Calculated properties

formula, symmetry, system, theory, remark, result
a-InGaZnO (In:Ga:Zn = 1:2:1), -, "O atom (neighbours Ga at 1.95 Å (which has 4 O), Zn at 2.07 Å (3 O), Zn at 2.09 Å (5 O), In at 2.11 Å (4 O); 2.42 Å from the defect) at an O vacancy (charge 0; the missing O was bonded to 1 In, 1 Ga and 1 Zn; nearest metals Ga at 1.6 Å, Zn at 1.8 Å, In at 2.5 Å, Zn at 3.2 Å and Ga at 3.3 Å)", LAK ΔSCF on r²SCAN geometries, not checked against measurements; a learned potential made the glass, O 1s core-level binding energy shift relative to the O average in the defect-free film 0.11 eV
β-Si3N4(0001) with 6.0 NH2 and 6.0 NH per nm², -, "band of the bend of NH bonded to Hf and N (mixed with the twist of NH2 bonded to Hf and N; one mode per cell) at the reacting site after the step N-HfCl3* + N2H4 → N-HfCl2(NHNH2)* + HCl (earlier: HfCl4 binds at N-H and loses Cl as HCl), 1.5 nm² cell", PBEsol, not checked against measurements; the product may have lower forms, absolute IR intensity A per cell (E-field perpendicular to the surface) 2.0 km/mol
4H-silicon carbide, -, "pair made of a vanadium-for-silicon substitution and a hydrogen interstitial defect, on the quasi-cubic site of Si, net spin 1 μB at charge +1 and 2 μB at charge 0", r2SCAN, such values missed their lab check, "energy released on relaxing charge state +1 from the equilibrium geometry of charge state 0 to its own 0.44 eV; HR factor, q = +1, starting at the q = 0 geometry 12; ħΩ (charge +1, +1/0 configuration coordinate) 32 meV; energy released on relaxing charge state 0 from the equilibrium geometry of charge state +1 to its own 0.45 eV; HR factor, q = 0, starting at the q = +1 geometry 13; ħΩ (charge 0, +1/0 configuration coordinate) 30 meV"
a-InGaZnO (In:Ga:Zn = 2:1:2), -, "Zn atom (bonded to 4 O; 2.50 Å from the defect) at interstitial H (charge +1; as a hydroxyl; nearest metals Zn at 2.5 Å, Zn at 2.5 Å, Ga at 2.5 Å, In at 2.7 Å and In at 3.2 Å)", r2SCAN, "not checked against measurements; a learned potential made the glass; without the cell's charged background, about 0.2 eV higher per unit of positive charge; with the core hole its sign may differ", initial-state Zn 1s core-level shift (CLS) from the mean Zn binding energy in the defect-free film 0.13 eV; change in the atom's initial-state Zn 1s binding energy on introducing the defect 0.38 eV
O vacancy near the interface of monoclinic HfO2(001) on amorphous SiO2, -, "1.7 Å into the monoclinic HfO2 from interface 2, total charge +1, reaction: H in the O vacancy → the vacancy + H on a nearby anion", HISS, one path at one site in one model; not checked against measurements, E_TS − E_IS 2.93 eV; reverse activation energy 0.97 eV; reaction energy 1.96 eV
hydroxyl-covered wurtzite-type ZnO(0001) bearing 5.6 bridge-bonded OH groups per square nanometer, -, "Si atom (bonded to N and 3 C) of intact adsorbed SiMe3(NMe2), coverage 0.92 per nm²", r²SCAN ΔSCF on r²SCAN+rVV10 geometries, not checked against measurements; the slab has an unscreened polarization field; a bond of the surface opens, "Si 2p3/2 XPS chemical shift vs. Si bonded to N and 3 C in gas-phase DMATMS -0.97 eV; ΔBE_i(Si 2p3/2) vs. gas-phase SiMe3(NMe2), Si bonded to N and 3 C 0.17 eV; final-state relaxation contribution to the Si 2p3/2 core-level binding-energy shift vs. gaseous SiMe3(NMe2) (Si bonded to N and 3 C) -1.14 eV"
Mg3CdTe4, P-43m, "silicon-for-cadmium substitution, an ordered alloy", r²SCAN+rVV10 with HSE06 band edges, a charge may not be stable, lowest stable charge state -1 e
wz-ZnS with a cation-site Cd concentration of 50%, -, "stress-free, one quasi-random Zn24Cd24S48 cell, lowest unconstrained path found for polarization reversal in 48 formula units", r2SCAN, not checked against measurements, activation barrier for ferroelectric switching 71.1 meV per formula unit
ZrO2 (Pca2₁), -, "(011) film at 0% biaxial strain, uniform polarization reversal through the tetragonal structure", HSE06 on r²SCAN+rVV10 geometries, not checked against measurements, activation barrier for ferroelectric switching 42.1 meV per formula unit
"SiO2(101) (α-cristobalite, single SiOH: 4.9 nm⁻²)", -, "C atom (in C5H14OSbSiTe; bonded to 3 H and C) of the adsorbed product of the step O-Sb(OEt)2* + Te(SiMe3)2 → O-Sb(OEt)(Te(SiMe3))* + SiMe3(OEt) (earlier: Sb(OEt)3 binds at O-H and loses OEt as EtOH), coverage 0.61 per nm²", r²SCAN ΔSCF on r²SCAN+rVV10 geometries, "its lab check passed, but had no case like this; the product may have lower forms; less sure, as electrons probably drifted into a level that the hole pulls down", "C 1s binding energy (referenced to the vacuum level of the adsorbate-free surface, calibrated to one measured line) 290.27 eV"
calcium fluoride, Fm-3m, "interstitial nickel diffusion, path: the lowest for long-range travel, charge +2", PBEsol, a rival form or path lies close; not checked against measurements, "volume of migration, defined as +∂E_m/∂p 12.2 Å³"
(0001) LaF3, -, "reaction La* + 3 F* + 2 CH3CN(g) → La vacancy + LaF3(CH3CN)2(g) at a top La atom (originally bonded to 9 F), 1.33 nm² cell", HSE06-D3(BJ)//r²SCAN+rVV10, not checked against measurements, overall energy of reaction per atom etched 4.34 eV
"1.4×10²¹ cm⁻³ Si-doped GaAlAs2 (P-4m2 host, As-site dopant fraction 6.25%)", -, "ordered alloy, periodic array of neutral dopants, at the undoped r2SCAN lattice, no spin-orbit coupling", LAK on r²SCAN geometries, the same calculation in HSE06 missed its lab check, "optical band gap widening of the undoped host with the same number of holes in the rigid-band model 0.330 eV; optical mass m_opt of the pristine host in the rigid-band approximation (RBA) at equivalent hole doping 0.526 m0; unscreened plasma frequency ħω_p (rigid-band model of the undoped host, same hole density) 1.89 eV"
amorphous In-Zn-O with In:Zn = 1:5, -, "Zn atom (bonded to 5 O; 2.81 Å from the defect) at interstitial H (charge +1; as a hydroxyl; nearest metals Zn at 2.3 Å, Zn at 2.4 Å, Zn at 2.5 Å, Zn at 2.5 Å and Zn at 2.8 Å)", r2SCAN, "not checked against measurements; a learned potential made the glass; without the cell's charged background, about 0.2 eV higher per unit of positive charge; with the core hole its sign may differ", initial-state Zn 1s core-level shift (CLS) from the mean Zn binding energy in the defect-free film -0.09 eV; change in the atom's initial-state Zn 1s binding energy on introducing the defect 0.04 eV
the reaction Ni(CH2CHCH2)(Cp)* → Ni(CH2CCH2)(Cp)* + H* on Ni-terminated δ-Ni2Si(100) (axes b < a < c) precovered with 3.8 Cl per nm², -, 1.05 nm² cell, optB88-vdW//rev-vdW-DF2, "the same calculation in rev-vdW-DF2 missed its lab check on clean surfaces' barriers; the layer rearranges into a higher form than its reference, and a lower one may exist", "transition-state energy relative to the adsorbed reactant 1.43 eV; energy of the activated complex relative to the reactant in the gas phase -0.87 eV; change in transition-state energy from the clean surface, with both energies relative to the gas 0.58 eV"
GeCl4 + CH3SH → GeCl3SCH3 + HCl (gas-phase protonolysis), -, -, r²SCAN-D4//ωB97X-D3(BJ), the same calculation in ωB97M-V missed its lab check on activation energies, "enthalpy of activation at 298 K (singlet pathway, from separated reactants) 73.4 kJ mol⁻¹"